Calculated properties

| Formula | System | Method | Remark | d(H–C) of the reacting pair at the TS [Å] | d(Hf–O) of the reacting pair at the TS [Å] | d(O–H) of the reacting pair at the TS [Å] | Shortest reacting Hf–C distance at the TS (of 5) [Å] | Transition-state Hf···C separation, maximum of 5 reacting pairs [Å] |
|---|---|---|---|---|---|---|---|---|
| non-crystalline SiO2 with 4.1 surface OH groups per square nanometer | reaction O-H* + HfCp2Cl2 → O-Hf(C5H5)Cl2* + CpH (HfCp2Cl2 = dichlorobis(cyclopentadienyl)hafnium) at a full inhibitor layer of (dimethylamino)trimethylsilane (bound by SiMe3(NMe2) + H* → SiC3H9* + C2H7N; 2.8 per nm²), less one molecule per cell,, in-plane cell area 1.45 nm² | r2SCAN+rVV10 | one patch of a glass that a learned potential made; the slab has a lower form | 1.34 | 2.18 | 1.29 | 2.54 | 3.53 |